Calculated properties

Task: estimate the r2SCAN + SOC result for V6FeRu5 in Immm.
Answer: μ_orb of Fe (spins ∥ a) 0.039 μB and μ_orb of Fe (spins ∥ c) 0.039 μB

Task: estimate the r2SCAN + SOC result for FePt7Cu4 in C2/m.
Answer: Fe orbital moment for magnetization along the b axis 0.068 μB and Fe orbital moment for magnetization along [−0.93 0 1] 0.059 μB

Q: What does r2SCAN + SOC give for Nb3MnGa2C2 in P3m1?
A: The μ_orb of Mn (spins ∥ c) is 0.021 μB and the μ_orb of Mn (spins ∥ a) is 0.022 μB.

Task: estimate the r2SCAN + SOC result for orthorhombic FeNi5 in Amm2.
Answer: Fe orbital moment for magnetization along the b axis 0.049 μB and μ_orb of Fe (spins ∥ a) 0.052 μB